Simulation summary

formula & space group & case & theory & remark & result & expt. \\
\hline
orthorhombic Ni2CrO5 & Cmcm, #63 & - & PBE+U & - & unit-cell parameter a 3.787 Å; cell parameter along the b axis 9.617 Å; c-axis lattice parameter 9.573 Å & - \\
rhombohedral LiNO3 & R-3c, #167 & - & DFT-PBE & - & unit-cell parameter a 4.754 Å; c-axis lattice parameter 15.39 Å; mass per unit volume 2.281 g/cc; average nearest-neighbor distance 1.450 Å & a = 4.692, c = 15.22 Å, density 2.38 g/cm³ (298 K) \\
rhombohedral AgCu3Ni2Sn2 & R3m, #160 & at 5 GPa & DFT-PBE & - & unit-cell parameter a 4.317 Å; c-axis lattice parameter 21.22 Å; mass per unit volume 9.502 g/cc; average nearest-neighbor distance 2.582 Å; shortest Sn nearest-neighbour distance 2.579 Å; largest Sn–ligand distance in the first coordination shell 3.184 Å & - \\
tetragonal ordered SrHf0.5Ti0.5O3 & P4/mmm, #123 & at 9 GPa & DFT-PBE & - & unit-cell parameter a 3.993 Å; c-axis lattice parameter 7.920 Å; mass per unit volume 6.544 g/cc; average nearest-neighbor distance 2.120 Å; shortest Ti nearest-neighbour distance 1.904 Å; largest Ti–ligand distance in the first coordination shell 1.996 Å & - \\
orthorhombic ordered Si0.5Ge0.25Sn0.25 & Pmm2, #25 & +2% uniaxial strain along [001] & DFT-PBEsol & - & unit-cell parameter a 4.032 Å; cell parameter along the b axis 4.054 Å; c-axis lattice parameter 5.899 Å; mass per unit volume 4.263 g/cc; average nearest-neighbor distance 2.454 Å; shortest Sn nearest-neighbour distance 2.573 Å & - \\
rhombohedral ordered ZnS0.5Se0.5 & R3m, #160 & - & DFT-PBEsol & - & unit-cell parameter a 3.887 Å; c-axis lattice parameter 19.06 Å; mass per unit volume 4.828 g/cc; average nearest-neighbor distance 2.350 Å & - \\
ReSSe & P-3m1 & +3% biaxial strain in the (0001) plane & r2SCAN+D3(BJ) & - & unit-cell parameter a 3.312 Å; c-axis lattice parameter 12.20 Å; mass per unit volume 8.517 g/cc; average nearest-neighbor distance 2.426 Å; shortest S nearest-neighbour distance 2.374 Å; largest S–ligand distance in the first coordination shell 2.374 Å & - \\
orthorhombic ordered TiSi0.5Ge0.5 & Pmmm, #47 & +0.75% biaxial strain in the (001) plane & DFT-PBEsol & - & unit-cell parameter a 3.658 Å; cell parameter along the b axis 3.800 Å; c-axis lattice parameter 4.307 Å; mass per unit volume 5.449 g/cc; average nearest-neighbor distance 2.637 Å; shortest Si nearest-neighbour distance 2.637 Å & - \\
hexagonal TiSi2C3 & P6_3mc, #186 & - & DFT-PBEsol & - & unit-cell parameter a 3.139 Å; c-axis lattice parameter 15.70 Å; mass per unit volume 3.472 g/cc; average nearest-neighbor distance 1.911 Å & - \\
orthorhombic Er2Fe2CoSn5 & Ibam, #72 & - & DFT-PBE & - & unit-cell parameter a 10.16 Å; cell parameter along the b axis 13.06 Å; c-axis lattice parameter 6.133 Å & - \\
InGaAl2P4 & P3m1 & P3m1 order with 20% unlike pairs & DFT-PBEsol & - & unit-cell parameter a 3.923 Å; c-axis lattice parameter 12.93 Å; mass per unit volume 3.492 g/cc; average nearest-neighbor distance 2.385 Å & - \\
tetragonal Fe2Co2N & P4/mmm, #123 & +1.6% biaxial strain in the (001) plane & DFT-PBE & - & unit-cell parameter a 3.847 Å; c-axis lattice parameter 3.648 Å; mass per unit volume 7.492 g/cc; average nearest-neighbor distance 2.029 Å; shortest N nearest-neighbour distance 1.824 Å; largest N–ligand distance in the first coordination shell 1.923 Å & - \\
PHF2 & P212121 & at 6 GPa & r2SCAN+D3(BJ) & - & unit-cell parameter a 3.910 Å; cell parameter along the b axis 5.676 Å; c-axis lattice parameter 7.026 Å; mass per unit volume 2.981 g/cc; average nearest-neighbor distance 1.501 Å; shortest H nearest-neighbour distance 1.390 Å & - \\
fluorite CdF2 & Fm-3m & +1% biaxial strain in the (111) plane & DFT-PBE & - & unit-cell parameter a 5.504 Å; mass per unit volume 5.995 g/cc; average nearest-neighbor distance 2.352 Å; shortest Cd nearest-neighbour distance 2.352 Å; largest Cd–ligand distance in the first coordination shell 2.393 Å; out-of-plane strain normal to (111) -1.352 % & unstrained CdF2 (Fm-3m): density 6.33 g/cm³ (298 K); unstrained CdF2 (cF12, Fm-3m): a = 5.39 Å \\
monoclinic ordered Cd0.25Hg0.75Se0.5Te0.5 & Pm, #6 & -2.4% biaxial strain in the (001) plane & DFT-PBEsol & - & unit-cell parameter a 7.553 Å; cell parameter along the b axis 4.369 Å; c-axis lattice parameter 7.868 Å; mass per unit volume 7.608 g/cc; average nearest-neighbor distance 2.673 Å; shortest Te nearest-neighbour distance 2.759 Å & - \\
Pb2LaNbO6 & Pmm2 & - & DFT (r2SCAN) & - & unit-cell parameter a 3.981 Å; cell parameter along the b axis 8.000 Å; c-axis lattice parameter 5.481 Å; mass per unit volume 7.061 g/cc; average nearest-neighbor distance 2.083 Å & - \\
ordered As2Se1.5S1.5 & - & two-dimensional crystal, -1% uniaxial strain along a shortest lattice vector & DFT-PBE & doubtful & unit-cell parameter a 4.488 Å & - \\
monoclinic ordered CsGeCl1.5Br1.5 & Cm, #8 & +1.2% biaxial strain in the (001) plane & DFT (LDA) & - & unit-cell parameter a 7.587 Å; cell parameter along the b axis 7.567 Å; c-axis lattice parameter 10.52 Å; mass per unit volume 4.163 g/cc; average nearest-neighbor distance 2.752 Å; shortest Cs nearest-neighbour distance 3.654 Å & - \\
akimotoite (MgSiO3) & R-3, #148 & +1.5% biaxial strain in the (0001) plane & DFT (r2SCAN) & - & unit-cell parameter a 4.801 Å; c-axis lattice parameter 13.45 Å; mass per unit volume 3.725 g/cc; average nearest-neighbor distance 1.826 Å; shortest Mg nearest-neighbour distance 2.009 Å; largest Mg–ligand distance in the first coordination shell 2.178 Å & MgSiO3 (akimotoite (ilmenite type), R-3): a = 4.735, c = 13.576 Å (298 K, after decompression from high-pressure run); unstrained MgSiO3 (ilmenite, R-3): density 3.807 g/cm³ (298 K) \\
orthorhombic NaFeAlF6 & Imma, #74 & - & PBE+U & - & unit-cell parameter a 6.938 Å; cell parameter along the b axis 7.188 Å; c-axis lattice parameter 10.20 Å & - \\
monoclinic ordered GeS0.2Se0.4Te0.4 & Cm, #8 & -4.5% biaxial strain in the (001) plane & DFT-PBEsol & - & unit-cell parameter a 6.786 Å; cell parameter along the b axis 3.815 Å; c-axis lattice parameter 17.26 Å; mass per unit volume 6.049 g/cc; average nearest-neighbor distance 2.660 Å; shortest Ge nearest-neighbour distance 2.539 Å & - \\
monoclinic Bi3SbPO4Cl & Cm, #8 & -1.2% biaxial strain in the (001) plane & DFT-PBE & - & unit-cell parameter a 12.52 Å; cell parameter along the b axis 3.808 Å; c-axis lattice parameter 8.105 Å; mass per unit volume 7.736 g/cc; average nearest-neighbor distance 2.345 Å; shortest Bi nearest-neighbour distance 2.188 Å & - \\
D019 Ti3Sn & P6_3/mmc, #194 & at 6 GPa & DFT-PBEsol & - & unit-cell parameter a 5.749 Å; c-axis lattice parameter 4.635 Å; mass per unit volume 6.567 g/cc; average nearest-neighbor distance 2.839 Å; shortest Sn nearest-neighbour distance 2.865 Å; largest Sn–ligand distance in the first coordination shell 2.874 Å & Ti3Sn (D0_19, Ni3Sn type, P63/mmc) at ambient pressure: a = 5.916, c = 4.764 Å; Ti3Sn (P63/mmc) at ambient pressure: density 6 g/cm³ \\
monoclinic Hg4GeS6 & Cc, #9 & - & DFT-PBE & - & unit-cell parameter a 12.69 Å; cell parameter along the b axis 7.347 Å; c-axis lattice parameter 12.72 Å; mass per unit volume 6.359 g/cc; average nearest-neighbor distance 2.413 Å; lattice angle β of the conventional cell 109.9 degrees & density 6.92 g/cm³ (low-temperature, monoclinic, X-ray density) \\